According to r²SCAN, rhombohedral Hf2AuZn16 in R3m, rhombohedral has a shortest Zn–Zn distance of 2.45 angstrom, a distance between the nearest gold and zinc atoms of 2.66 angstrom, a distance between the nearest hafnium and zinc atoms of 2.94 angstrom and a distance between the nearest hafnium and gold atoms of 3.00 angstrom.
At the r²SCAN level, tetragonal Nb5Ga2Al in I4/mcm, tetragonal shows a shortest Ga–Ga distance of 2.56 angstrom, a distance between the nearest niobium and gallium atoms of 2.65 angstrom and a distance between the nearest niobium and aluminum atoms of 2.78 angstrom.
At the r²SCAN level, tetragonal V4CrIr5 in P4/mmm, tetragonal shows a distance between the nearest vanadium and iridium atoms of 2.63 angstrom and a distance between the nearest chromium and iridium atoms of 2.69 angstrom.
According to r²SCAN, trigonal YPt2O6 in P-31m, trigonal has a distance between the nearest platinum and oxygen atoms of 1.99 angstrom and a distance between the nearest yttrium and oxygen atoms of 2.28 angstrom.
According to r²SCAN, orthorhombic Hf4Ni3Rh in Pmm2, orthorhombic has a shortest Ni–Ni distance of 2.62 angstrom, a distance between the nearest hafnium and nickel atoms of 2.63 angstrom and a distance between the nearest hafnium and rhodium atoms of 2.68 angstrom.
At the r²SCAN+rVV10 level, rhombohedral Mg2GeBi in R3m, rhombohedral shows a distance between the nearest magnesium and germanium atoms of 2.75 angstrom and a distance between the nearest germanium and bismuth atoms of 2.82 angstrom.
At the r²SCAN level, tetragonal TaNb2Mn3 in P4/mmm, tetragonal shows a distance between the nearest niobium and manganese atoms of 2.64 angstrom and a distance between the nearest tantalum and manganese atoms of 2.64 angstrom.
At the r²SCAN level, monoclinic TiP2O7 in P21/c, monoclinic shows a distance between the nearest phosphorus and oxygen atoms of 1.51 angstrom and a distance between the nearest titanium and oxygen atoms of 1.92 angstrom.
At the r²SCAN+U level, triclinic Na2CeNpCl8 in P-1, triclinic shows a distance between the nearest cerium and chlorine atoms of 2.71 angstrom, a distance between the nearest neptunium and chlorine atoms of 2.71 angstrom and a distance between the nearest sodium and chlorine atoms of 2.79 angstrom.
At the r²SCAN level, CaCo2AsN in Cmcm shows a distance between the nearest cobalt and nitrogen atoms of 1.77 angstrom, a distance between the nearest cobalt and arsenic atoms of 2.36 angstrom and a distance between the nearest calcium and nitrogen atoms of 2.54 angstrom.
At the r²SCAN+rVV10 level, MgSnN in C2/m shows a distance between the nearest magnesium and nitrogen atoms of 2.05 angstrom and a distance between the nearest tin and nitrogen atoms of 2.09 angstrom.
According to r²SCAN+rVV10, monoclinic C10H12CdO8 in C2/c, monoclinic has a distance between the nearest hydrogen and oxygen atoms of 0.98 angstrom, a distance between the nearest hydrogen and carbon atoms of 1.08 angstrom, a distance between the nearest carbon and oxygen atoms of 1.26 angstrom and a distance between the nearest cadmium and oxygen atoms of 2.20 angstrom.